When perovskite NaTaO3 ((110) film at +2% biaxial strain, space group Pna21, pseudocubic axes a ≤ b, single domain at 0 K and fixed strain) is calculated with DFT (LDA) (remark: the same calculation in r2SCAN+rVV10 missed its lab check; functionals disagree on how polar it is; the cell is polar, so this may be a frozen ferroelectric's response; the soft mode is very sensitive to the pseudopotentials), the permittivity between fields of ±1 MV/cm (normal to the film) is 93.9, the polarization induced by 1 MV/cm (normal to the film) is 8.22 μC/cm² and the energy density stored at 1 MV/cm (normal to the film) is 4.02 J/cm³.
When the ligand redistribution Rh(C2H5)Cl2(g) + Zn(C2H5)2(g) → Rh(C2H5)2Cl(g) + Zn(C2H5)Cl(g) is calculated with ωB97M-V//ωB97X-D3(BJ) (remark: not checked against measurements; a ground state's spin is unsure), the reaction enthalpy at 298 K is -137.7 kJ/mol, the Gibbs energy of reaction at 100 °C and 1 bar is -132.6 kJ/mol, the Gibbs energy of reaction at 200 °C and 1 bar is -131.3 kJ/mol, the Gibbs energy of reaction at 300 °C and 1 bar is -129.9 kJ/mol and the Gibbs energy of reaction at 400 °C and 1 bar is -128.6 kJ/mol.